Computed values

DFT-LDA predicts that a neutral Se vacancy (site 3 of 3) in W2SSe3 (P3m1) (24-atom cell) has a calculated widest gap near the Fermi level of 0.465 eV and a calculated gap between filled and empty levels of 0.465 eV.
GGA-PBE predicts that Al substituting for Sn in Cu2ZnSnS4 (I-42m) (1 in 4) (remark: doubtful) has a calculated widest gap near the Fermi level of 0.444 eV.
GGA-PBE gives Zn at the Ca position (Zn_Ca) (5-fold site) in Mg4Ca2AsN3 (P1) (1 in 6) a calculated widest gap near the Fermi level of 0.346 eV and a calculated gap between filled and empty levels of 0.346 eV.
mBJ predicts that Zn6S3SeTe2 (P3m1) has a calculated widest gap near the Fermi level of 1.530 eV and a calculated gap between filled and empty levels of 1.530 eV.
r²SCAN predicts that Pb4S3Se (Pmmm) has a calculated widest gap near the Fermi level of 0.632 eV and a calculated gap between filled and empty levels of 0.632 eV.
As measured, undoped TiO2 (rutile, P42/mnm) has a band gap of 3.0 eV (direct). HSEsol predicts that H at the O position (H_O) in rutile titanium dioxide (1 in 16) has a calculated widest gap near the Fermi level of 2.613 eV, a calculated gap between filled and empty levels of 0.290 eV, a net spin moment of the cell of 1 μB and a largest spin moment on one atom of 0.279 μB.
SCAN predicts that Pb4SeTe3 (P4/mmm) has a calculated widest gap near the Fermi level of 0.514 eV and a calculated gap between filled and empty levels of 0.514 eV.
rev-vdW-DF2 gives W2Se3Te (P3m1) a calculated widest gap near the Fermi level of 0.822 eV and a calculated gap between filled and empty levels of 0.822 eV.
HSE06@PBE predicts that Pb substituting for Ga (site 1 of 2) in defect chalcopyrite ZnGa2S4 (I-4) (1 in 10) has a calculated widest gap near the Fermi level of 1.317 eV, a calculated gap between filled and empty levels of 0.758 eV, a net spin moment of the cell of 1 μB and a largest spin moment on one atom of 0.114 μB.
When Si0.70Ge0.30 (alloy, amorphous) is measured, the optical gap is 1.5 eV (film, hydrogenated amorphous alloy). HSE03 predicts that neutral Ge on the Si site (Ge_Si) (site 2 of 7) in Ge3Si7 (R3m) (40-atom cell) has a calculated widest gap near the Fermi level of 0.807 eV and a calculated gap between filled and empty levels of 0.807 eV.
mBJ gives a neutral As vacancy defect (Vac_As) (site 3 of 3) in Al6PAs3Sb2 (Cm) (36-atom cell) a calculated widest gap near the Fermi level of 0.233 eV and a calculated gap between filled and empty levels of 0.193 eV.
vdW-DF-C09 gives a neutral Si vacancy defect (Vac_Si) (site 4 of 4) in PbSi4C5 (R3m) (30-atom cell) (remark: doubtful: the moment doesn't fit the electron count, so bands are partly filled on this k-mesh) a calculated widest gap near the Fermi level of 0.232 eV and a calculated gap between filled and empty levels of 0.000 eV.
DFT-LDA predicts that a neutral O vacancy defect (Vac_O) (site 3 of 3) in GeSi2O6 (C2) (36-atom cell) has a calculated widest gap near the Fermi level of 4.186 eV and a calculated gap between filled and empty levels of 4.186 eV.
When Si0.5Ge0.5 (alloy, amorphous) is measured, the optical gap is 1.43 eV (film, hydrogenated a-Si,Ge:H, about 50 at.% Ge, magnetron sputtered, Tauc plot). HSE predicts that P at the Ge position (P_Ge) in SiGe (P3m1) (1 in 18) has a calculated widest gap near the Fermi level of 0.425 eV, a net spin moment of the cell of 1 μB and a largest spin moment on one atom of 0.075 μB.
PBE0@PBE gives Zn substituting for Ga in a sheet of GaS (1 in 18) a calculated widest gap near the Fermi level of 2.245 eV, a calculated gap between filled and empty levels of 1.505 eV, a net spin moment of the cell of 1 μB and a largest spin moment on one atom of 0.134 μB.
GGA-PBEsol gives Ge substituting for B (site 1 of 2) in β-LaSc3B4O12 (R32) (12.5% Ge) a calculated widest gap near the Fermi level of 2.147 eV and a calculated gap between filled and empty levels of 0.635 eV.